Calculated properties

Task: estimate the r2SCAN+rVV10 result for tetragonal Li3Ga4Se8 (P-4, tetragonal) (remark: the magnetic order is undecided).
Answer: maximum magnetic moment on an individual atom 0.11 μ_B, μ_0M 0.03 T and unsigned degree of spin polarisation at E_F 70 %

Q: What does r2SCAN meta-GGA give for tetragonal Ni3Cu (I4/mmm, tetragonal)?
A: The maximum magnetic moment on an individual atom is 0.75 μ_B, the μ_0M is 0.52 T, the unsigned degree of spin polarisation at E_F is 63 % and the FM stabilisation energy against the most favourable competing order is 55 meV per magnetic atom.